{"formula": "CuNi12VZn2", "sg": "P4/mmm", "xc": "DFT-r2SCAN", "modulus of rigidity (G) [GPa]": 92, "modulus of elasticity [GPa]": 241}